Q: What does HSE06 give for a defect pair of the boron vacancy and the hydrogen interstitial in c-boron nitride (charge -1, spin 1/2, about Cs symmetry, nucleus: N with 4 B at 1.56 to 1.58 Å, 2.43 Å from the atom with the most spin)?
A: The isotropic ¹⁴N hyperfine coupling a is 7.34 MHz, the axial ¹⁴N hyperfine coupling b (A∥ = a + 2b) is 2.60 MHz, the quadrupole coupling eQVzz/h of ¹⁴N is 0.15 MHz, the field-gradient asymmetry η is 0.24, the net spin on the atom (in its Voronoi cell) is 0.040 electrons and the net s spin on the atom (in its PAW sphere) is 0.003 electrons.